Computed values

surface-bound cyclo-C(CH3)CH2CH2CH2CH on Si-terminated, (210)-oriented HfSi (unit cell with b < c < a); detailed balance with unit sticking on optB88-vdW//rev-vdW-DF2 (remark: the same calculation in rev-vdW-DF2 missed its lab check on binding energies); log10(k_des/s⁻¹) at 200 °C 6.9; log10(k_des/s⁻¹) at 300 °C 8.6; log10(k_des/s⁻¹) at 400 °C 9.8
one-third dissociated H2S monolayer on zinc-blende ZnS(110) (one molecule per surface Zn, fragments SH and H), band of the wag of SH2 bonded to Zn (the lower in wavenumber of 2 such; 2 modes per cell) at the reacting site before the step S-H* + SiMe3(NMe2) → S-SiMe3* + HNMe2, simulation cell of 1.2 nm²; rev-vdW-DF2 (remark: not checked against measurements); integrated IR absorption intensity per cell, polarised along the surface normal 1.9 km/mol